PBEsol gives tetragonal Pb4HgSe2Te3 (I4mm) a heat of formation of -0.33 eV atom⁻¹.